Relaxed structures from a DFT study of Cu on Al's site at the Al core of the 30° Shockley partial in AlSb (F-43m)

They can include metastable forms and reference structures, such as a clean host or a free molecule. Learned potentials proposed many of the starting structures, and made any amorphous part.

The defect in the dipole's cell (Al287CuSb288, charge +1, net moment 1 μB), relaxed in r2SCAN:
576
Lattice="23.3494 -21.4254 1.0394 22.1577 21.4254 -0.9375 0 0 17.4789" pbc="T T T"
Sb 13.61 10.25 -0.394
Al 16.147 11.149 -0.276
Al 31.292 11.134 -0.324
Sb 16.168 13.84 -0.267
Sb 18.73 6.685 -0.206
Sb 26.305 6.669 -0.162
Al 21.259 7.564 -0.167
Al 28.817 7.56 -0.215
Sb 21.228 10.239 -0.192
Sb 28.785 10.23 -0.234
Al 23.753 11.122 -0.183
Sb 23.753 13.798 -0.155
Al 18.712 14.713 -0.181
Al 26.272 14.687 -0.184
Sb 23.866 3.105 -0.071
Al 18.803 4.012 -0.127
Al 26.377 3.997 -0.088
Sb 18.773 17.393 -0.108
Sb 26.298 17.362 -0.108
Al 21.315 18.29 -0.068
Sb 14.123 -0.489 0.14
Sb 21.492 -0.453 0.075
Al 24.004 0.434 0.067
Al 16.579 0.456 0.057
Al 21.648 -3.125 0.194
Al 14.144 -3.172 0.301
Al 29.261 -3.124 0.283
Sb 31.906 -7.565 0.436
Sb 34.456 -3.92 0.449
Al 11.685 -6.871 0.498
Al 34.436 -6.625 0.54
Sb 11.713 -4.241 0.505
Sb 9.136 -7.636 0.64
Al 6.644 -3.156 0.766
Al 37.011 -3.053 0.875
Sb 6.697 -0.462 0.926
Al 4.249 0.484 1.03
Sb 44.835 -0.449 1.113
Al 42.317 0.457 1.146
Sb 37.141 -0.384 1.273
Sb 4.611 3.141 1.31
Al 7.178 4.01 1.39
Sb 7.237 6.69 1.495
Al 37.556 4.084 1.599
Sb 37.614 6.743 1.647
Al 9.788 7.546 1.705
Sb 12.441 3.072 1.828
Sb 35.054 3.26 1.822
Al 32.581 7.612 1.822
Sb 32.568 10.273 1.836
Al 12.341 11.169 1.767
Sb 14.91 6.683 1.873
Sb 17.424 10.257 1.923
Sb 10.438 -0.673 1.995
Al 14.969 4.005 1.959
Al 30.145 4.007 2.046
Sb 22.526 6.671 2.028
Sb 30.088 6.682 1.961
Al 17.445 7.576 1.959
Al 25.047 7.555 2.025
Sb 25.011 10.229 2
Al 19.958 11.137 1.985
Al 27.529 11.114 1.961
Sb 19.97 13.817 2.008
Sb 27.52 13.784 1.985
Al 22.5 14.704 2.033
Sb 20.079 3.115 2.083
Sb 27.644 3.107 2.104
Al 22.601 3.998 2.105
Sb 22.551 17.381 2.112
Al 25.077 18.284 2.098
Sb 32.712 -0.458 2.192
Al 27.798 0.437 2.243
Al 22.909 -17.393 2.335
Sb 25.294 -0.461 2.257
Sb 17.74 -0.45 2.303
Al 12.823 0.445 2.256
Al 20.249 0.447 2.265
Sb 20.381 -18.297 2.363
Sb 22.984 -14.717 2.43
Al 25.514 -13.826 2.446
Sb 22.928 -4.016 2.387
Al 17.881 -3.123 2.41
Al 25.449 -3.131 2.402
Al 17.968 -13.804 2.495
Sb 17.975 -11.135 2.528
Sb 25.542 -11.149 2.483
Al 28.075 -10.265 2.535
Al 20.492 -10.248 2.481
Sb 20.469 -7.575 2.468
Sb 28.067 -7.587 2.511
Al 15.421 -6.709 2.549
Al 22.989 -6.689 2.456
Sb 15.379 -4.033 2.5
Sb 30.558 -4.018 2.505
Al 30.599 -6.695 2.596
Al 10.4 -3.288 2.617
Al 33.081 -3.082 2.564
Al 35.036 0.715 2.613
Sb 33.164 -11.182 2.696
Al 12.935 -10.294 2.672
Sb 12.922 -7.63 2.707
Sb 35.712 -7.559 2.751
Al 7.875 -6.765 2.842
Sb 7.886 -4.099 2.9
Al 38.259 -6.694 2.958
Sb 38.318 -4.013 3.029
Al 8.162 0.455 2.995
Al 40.88 -3.137 3.134
Sb 3.057 -0.457 3.21
Sb 41.133 -0.467 3.342
Al 0.557 0.461 3.252
Al 38.641 0.419 3.404
Sb 8.502 3.081 3.559
Sb 38.798 3.11 3.722
Al 11.078 3.909 3.945
Sb 11.073 6.614 3.92
Al 36.365 7.614 3.855
Al 33.866 4.176 4.031
Sb 33.831 6.813 4.012
Al 13.607 7.553 4.034
Sb 13.609 10.249 3.977
Al 31.312 11.124 4.048
Sb 28.797 10.237 4.136
Al 16.148 11.138 4.1
Sb 16.171 13.823 4.116
Sb 16.256 3.113 4.186
Sb 31.426 3.106 4.212
Al 18.79 4.004 4.244
Sb 18.72 6.681 4.161
Sb 26.321 6.67 4.209
Al 21.251 7.564 4.201
Al 28.834 7.566 4.154
Sb 21.225 10.241 4.172
Al 23.751 11.129 4.183
Sb 23.761 13.807 4.208
Al 18.71 14.703 4.199
Al 26.283 14.698 4.182
Sb 23.88 3.108 4.302
Al 26.392 3.997 4.286
Sb 18.77 17.381 4.282
Sb 26.336 17.379 4.254
Al 21.307 18.283 4.313
Sb 21.55 -0.451 4.443
Al 24.058 0.44 4.443
Al 31.525 0.414 4.414
Sb 24.156 -18.29 4.513
Al 26.696 -17.387 4.537
Sb 29.029 -0.462 4.466
Al 16.412 0.449 4.453
Al 19.141 -17.392 4.57
Sb 26.777 -14.711 4.634
Al 21.731 -13.819 4.624
Sb 24.258 -7.579 4.649
Sb 19.154 -4.017 4.592
Sb 26.731 -4.024 4.608
Al 21.665 -3.122 4.566
Sb 13.882 -0.471 4.565
Sb 19.213 -14.715 4.66
Al 29.317 -13.827 4.708
Sb 21.749 -11.143 4.663
Sb 29.356 -11.143 4.733
Al 16.721 -10.253 4.726
Al 24.274 -10.255 4.665
Sb 16.699 -7.584 4.718
Al 19.211 -6.689 4.655
Al 26.786 -6.698 4.682
Al 14.1 -3.142 4.674
Al 29.256 -3.126 4.657
Sb 14.215 -11.158 4.824
Sb 31.914 -7.561 4.801
Sb 34.48 -3.91 4.8
Al 31.897 -10.256 4.856
Al 11.626 -6.701 4.875
Al 34.447 -6.617 4.9
Sb 11.592 -4.003 4.889
Sb 9.132 -7.63 5.013
Al 6.706 -3.159 5.128
Al 37.067 -3.104 5.222
Sb 6.966 -0.475 5.231
Al 35.121 0.712 5.234
Al 4.435 0.455 5.351
Sb 44.82 -0.46 5.526
Sb 37.451 -0.474 5.627
Al 42.328 0.458 5.58
Sb 4.635 3.126 5.665
Al 7.193 4.001 5.738
Al 37.61 4.091 5.934
Sb 7.246 6.684 5.851
Sb 37.633 6.749 6.014
Al 9.793 7.546 6.067
Al 12.34 11.174 6.136
Sb 12.399 3.046 6.221
Sb 35.131 3.222 6.151
Sb 14.896 6.664 6.247
Al 32.594 7.604 6.237
Sb 32.573 10.266 6.228
Al 14.945 3.98 6.338
Sb 30.096 6.678 6.334
Al 17.435 7.559 6.331
Sb 17.423 10.239 6.295
Al 27.526 11.112 6.327
Sb 20.081 3.118 6.447
Al 30.166 4.003 6.384
Sb 22.525 6.675 6.393
Al 25.045 7.558 6.386
Sb 25.007 10.231 6.366
Al 19.958 11.125 6.355
Sb 19.978 13.803 6.377
Sb 27.512 13.782 6.357
Al 22.506 14.698 6.401
Sb 32.998 -0.385 6.549
Sb 27.663 3.105 6.479
Al 22.601 4.002 6.468
Sb 22.566 17.375 6.476
Al 25.09 18.286 6.456
Sb 17.765 -0.455 6.604
Al 20.265 0.449 6.595
Sb 20.385 -18.291 6.74
Al 22.909 -17.385 6.711
Sb 25.316 -0.455 6.659
Al 27.83 0.436 6.661
Sb 22.987 -14.709 6.801
Al 25.515 -13.813 6.818
Sb 20.472 -7.57 6.844
Al 22.993 -6.685 6.83
Sb 15.382 -4.038 6.841
Sb 22.933 -4.011 6.765
Al 17.882 -3.126 6.764
Al 25.455 -3.127 6.777
Al 12.666 0.427 6.807
Al 17.983 -13.797 6.862
Sb 17.981 -11.128 6.903
Sb 25.548 -11.136 6.852
Al 28.082 -10.251 6.907
Al 20.498 -10.243 6.854
Sb 28.083 -7.57 6.879
Al 15.427 -6.712 6.904
Sb 30.596 -3.99 6.866
Al 33.127 -3.042 6.914
Al 12.936 -10.294 7.009
Sb 12.925 -7.633 7.003
Al 30.618 -6.674 6.96
Sb 33.165 -11.182 7.063
Sb 35.708 -7.552 7.122
Al 7.867 -6.772 7.218
Al 10.373 -3.283 7.19
Al 38.259 -6.705 7.339
Sb 7.862 -4.11 7.305
Sb 38.316 -4.024 7.421
Al 40.872 -3.133 7.517
Sb 3.128 -0.454 7.51
Al 7.997 0.483 7.549
Al 0.634 0.463 7.581
Sb 10.367 -0.665 7.805
Sb 41.083 -0.455 7.768
Al 38.597 0.505 7.84
Sb 8.46 3.111 7.949
Sb 38.799 3.167 8.111
Al 36.371 7.618 8.221
Al 11.053 3.924 8.326
Sb 11.063 6.624 8.293
Sb 13.608 10.25 8.344
Al 33.911 4.003 8.399
Sb 33.879 6.687 8.386
Al 13.601 7.554 8.404
Al 31.294 11.131 8.414
Sb 18.727 6.687 8.532
Al 28.82 7.558 8.516
Sb 21.225 10.241 8.546
Sb 28.787 10.228 8.502
Al 16.152 11.127 8.471
Sb 16.182 13.809 8.485
Sb 16.276 3.114 8.552
Sb 31.421 3.133 8.588
Al 18.799 4.015 8.61
Al 26.382 3.999 8.644
Sb 26.307 6.67 8.574
Al 21.256 7.567 8.57
Al 23.75 11.125 8.554
Sb 23.751 13.801 8.583
Al 18.722 14.694 8.565
Al 26.27 14.689 8.554
Sb 18.794 17.372 8.641
Sb 26.295 17.365 8.631
Sb 23.871 3.107 8.666
Al 21.333 18.282 8.679
Sb 21.502 -0.449 8.816
Sb 29.203 -0.442 8.834
Al 24.017 0.437 8.811
Al 16.573 0.457 8.794
Al 31.74 0.487 8.758
Sb 24.177 -18.287 8.875
Al 26.713 -17.387 8.895
Al 21.651 -3.12 8.934
Sb 14.118 -0.49 8.878
Al 19.16 -17.382 8.951
Sb 19.221 -14.706 9.033
Sb 26.785 -14.71 8.995
Al 21.739 -13.813 8.997
Sb 21.76 -11.137 9.033
Al 24.283 -10.246 9.036
Sb 24.273 -7.57 9.018
Al 19.198 -6.685 9.026
Al 26.802 -6.683 9.049
Sb 19.137 -4.011 8.963
Sb 26.758 -4.006 8.975
Al 14.142 -3.172 9.039
Al 29.291 -3.116 9.021
Al 29.327 -13.834 9.072
Sb 29.36 -11.148 9.1
Al 16.711 -10.252 9.096
Sb 16.683 -7.58 9.091
Sb 14.194 -11.139 9.194
Al 31.898 -10.257 9.224
Sb 31.912 -7.56 9.171
Al 11.684 -6.87 9.236
Sb 11.711 -4.24 9.244
Sb 34.463 -3.903 9.181
Al 34.442 -6.613 9.274
Sb 9.136 -7.638 9.38
Al 6.642 -3.154 9.504
Al 37.043 -3.108 9.603
Sb 6.694 -0.46 9.665
Al 4.246 0.486 9.77
Sb 44.921 -0.463 9.872
Al 42.431 0.454 9.915
Sb 37.299 -0.441 9.983
Sb 4.608 3.142 10.048
Al 7.177 4.01 10.129
Sb 7.236 6.69 10.234
Al 37.623 4.101 10.349
Sb 37.635 6.757 10.388
Al 9.788 7.546 10.445
Al 12.34 11.169 10.506
Sb 12.439 3.072 10.567
Sb 35.137 3.227 10.647
Sb 14.909 6.683 10.612
Al 32.588 7.604 10.554
Sb 32.57 10.268 10.575
Sb 10.434 -0.672 10.731
Al 14.967 4.005 10.698
Sb 30.09 6.685 10.693
Al 17.445 7.571 10.704
Sb 17.426 10.25 10.673
Sb 25.009 10.231 10.736
Al 19.96 11.131 10.728
Al 27.526 11.115 10.694
Sb 27.518 13.786 10.721
Sb 20.075 3.116 10.818
Sb 27.648 3.107 10.833
Al 22.596 4.002 10.836
Al 30.144 4.014 10.767
Sb 22.522 6.674 10.764
Al 25.043 7.559 10.757
Sb 19.975 13.808 10.756
Al 22.504 14.698 10.778
Al 25.082 18.282 10.844
Sb 22.558 17.375 10.862
Sb 25.331 -0.454 10.99
Sb 17.733 -0.45 11.039
Al 12.819 0.446 10.995
Al 20.241 0.448 10.996
Al 27.849 0.439 10.973
Sb 20.412 -18.294 11.108
Al 22.931 -17.385 11.079
Sb 22.937 -4.009 11.125
Al 17.879 -3.123 11.148
Al 25.461 -3.124 11.138
Sb 32.915 -0.408 11.097
Sb 22.996 -14.71 11.171
Al 17.988 -13.795 11.234
Al 25.524 -13.819 11.186
Sb 25.551 -11.14 11.222
Al 20.5 -10.241 11.22
Sb 20.476 -7.569 11.206
Sb 28.081 -7.572 11.25
Al 22.997 -6.682 11.194
Sb 15.378 -4.033 11.239
Sb 30.588 -3.994 11.245
Sb 17.983 -11.127 11.267
Al 28.083 -10.254 11.274
Al 15.421 -6.708 11.288
Al 30.615 -6.679 11.332
Al 33.126 -3.084 11.333
Sb 33.163 -11.181 11.436
Al 12.934 -10.291 11.409
Sb 12.921 -7.629 11.447
Al 10.398 -3.286 11.355
Al 35.334 0.675 11.429
Sb 35.709 -7.556 11.49
Al 7.872 -6.76 11.577
Sb 7.884 -4.096 11.638
Al 38.263 -6.718 11.7
Al 8.159 0.456 11.735
Sb 38.329 -4.039 11.769
Al 40.893 -3.159 11.874
Sb 3.078 -0.461 11.965
Al 0.585 0.459 12.02
Sb 41.216 -0.494 12.085
Al 38.759 0.425 12.083
Sb 8.501 3.081 12.298
Sb 38.841 3.108 12.472
Al 36.366 7.61 12.592
Al 11.078 3.909 12.685
Sb 11.073 6.614 12.66
Sb 13.609 10.249 12.716
Al 33.835 4.169 12.784
Sb 33.831 6.812 12.752
Al 13.608 7.552 12.774
Al 16.147 11.138 12.847
Al 31.306 11.133 12.777
Sb 16.255 3.113 12.924
Sb 18.721 6.678 12.904
Sb 26.314 6.674 12.94
Al 21.252 7.562 12.942
Al 28.825 7.571 12.883
Sb 21.228 10.238 12.916
Sb 28.793 10.241 12.87
Al 23.753 11.126 12.924
Sb 16.169 13.826 12.867
Al 18.712 14.698 12.944
Al 26.286 14.696 12.923
Sb 23.872 3.109 13.031
Sb 31.388 3.136 12.953
Al 18.79 4.003 12.984
Al 26.381 4.001 13.01
Sb 23.764 13.804 12.952
Sb 18.769 17.375 13.033
Sb 26.34 17.376 12.998
Al 21.307 18.279 13.059
Sb 21.541 -0.453 13.169
Sb 29.065 -0.451 13.208
Al 16.409 0.449 13.191
Al 24.045 0.44 13.155
Al 31.563 0.466 13.231
Sb 24.166 -18.289 13.261
Al 19.178 -17.386 13.317
Al 26.704 -17.386 13.282
Sb 19.152 -4.019 13.329
Sb 26.742 -4.014 13.346
Al 21.663 -3.124 13.3
Sb 13.88 -0.471 13.304
Sb 19.222 -14.711 13.403
Sb 26.78 -14.71 13.376
Al 21.741 -13.815 13.366
Al 29.319 -13.827 13.449
Sb 21.754 -11.139 13.403
Al 24.28 -10.25 13.404
Sb 24.264 -7.574 13.388
Al 19.21 -6.691 13.393
Al 26.794 -6.69 13.42
Al 14.099 -3.142 13.413
Al 29.271 -3.117 13.397
Sb 29.355 -11.143 13.473
Al 16.72 -10.257 13.464
Sb 16.698 -7.587 13.457
Sb 31.906 -7.564 13.544
Sb 14.212 -11.16 13.563
Al 31.895 -10.26 13.597
Al 11.625 -6.699 13.613
Sb 11.591 -4.001 13.628
Sb 34.456 -3.937 13.568
Sb 9.129 -7.623 13.747
Al 34.439 -6.64 13.651
Al 6.709 -3.159 13.87
Al 37.016 -3.094 13.903
Sb 6.974 -0.476 13.976
Sb 37.214 -0.389 14.091
Al 4.445 0.453 14.104
Cu 34.97 0.707 14.143
Sb 44.815 -0.463 14.282
Al 42.321 0.456 14.345
Sb 4.639 3.126 14.409
Al 7.196 4.001 14.48
Sb 7.248 6.684 14.592
Al 37.552 4.04 14.662
Sb 37.605 6.715 14.751
Al 9.795 7.546 14.808
Sb 35.051 3.157 14.882
Al 12.343 11.169 14.878
Sb 12.401 3.046 14.961
Sb 14.898 6.664 14.987
Al 32.572 7.625 14.961
Sb 17.424 10.241 15.039
Sb 32.563 10.284 14.956
Al 14.947 3.98 15.078
Al 30.124 4.024 15.129
Sb 22.526 6.672 15.133
Sb 30.077 6.695 15.069
Al 17.437 7.56 15.074
Al 25.046 7.556 15.126
Sb 25.009 10.228 15.106
Al 19.96 11.125 15.097
Al 27.527 11.11 15.067
Sb 19.979 13.803 15.122
Sb 27.514 13.78 15.098
Al 22.508 14.696 15.143
Sb 20.082 3.115 15.186
Sb 27.63 3.109 15.207
Al 22.602 4 15.206
Sb 22.566 17.374 15.221
Al 25.091 18.284 15.198
Sb 17.764 -0.456 15.341
Al 20.264 0.446 15.329
Sb 25.27 -0.463 15.373
Sb 32.983 -0.345 15.371
Al 27.768 0.437 15.359
Sb 20.395 -18.294 15.492
Al 22.918 -17.385 15.458
Sb 22.989 -14.71 15.545
Sb 22.925 -4.019 15.501
Al 17.881 -3.128 15.502
Al 25.446 -3.133 15.51
Al 12.67 0.427 15.548
Al 17.965 -13.82 15.601
Al 25.517 -13.813 15.56
Sb 17.969 -11.145 15.641
Sb 25.549 -11.135 15.593
Al 20.489 -10.255 15.593
Al 28.083 -10.25 15.647
Sb 20.465 -7.58 15.583
Sb 28.083 -7.566 15.62
Al 15.426 -6.713 15.643
Al 22.987 -6.693 15.567
Sb 15.38 -4.04 15.58
Sb 30.595 -3.975 15.613
Al 12.932 -10.295 15.748
Sb 12.924 -7.633 15.742
Al 30.62 -6.669 15.706
Al 33.131 -3.027 15.689
Sb 33.166 -11.181 15.804
Sb 35.707 -7.557 15.866
Al 10.375 -3.283 15.931
Al 7.868 -6.772 15.957
Sb 7.865 -4.111 16.045
Al 38.241 -6.659 16.065
Sb 38.273 -3.954 16.142
Al 40.842 -3.116 16.244
Sb 3.121 -0.456 16.257
Al 0.623 0.46 16.334
Al 8.004 0.482 16.292
Sb 10.373 -0.666 16.548
Sb 40.912 -0.428 16.453
Al 38.362 0.516 16.516
Sb 8.464 3.111 16.69
Sb 38.753 3.157 16.845
Sb 11.065 6.625 17.033
Al 36.354 7.606 16.959
Al 11.057 3.925 17.067
Al 33.843 4.043 17.094
Sb 33.844 6.722 17.105
Al 13.604 7.555 17.144
Sb 16.279 3.113 17.292
Sb 31.365 3.135 17.316
Al 31.547 0.465 17.447
Sb 29.053 -0.458 17.542
Sb 24.178 -18.291 17.623
Al 26.714 -17.388 17.638
Al 19.128 -17.395 17.683
Sb 26.784 -14.712 17.736
Al 21.725 -13.823 17.736
Sb 19.133 -4.016 17.701
Sb 26.734 -4.02 17.713
Sb 19.202 -14.719 17.773
Al 29.326 -13.837 17.812
Sb 29.357 -11.151 17.84
Sb 21.749 -11.147 17.773
Al 16.705 -10.259 17.835
Al 24.274 -10.256 17.775
Sb 16.679 -7.585 17.83
Sb 24.261 -7.58 17.757
Al 19.195 -6.691 17.765
Al 26.789 -6.695 17.79
Sb 14.188 -11.146 17.931
Al 31.896 -10.262 17.964
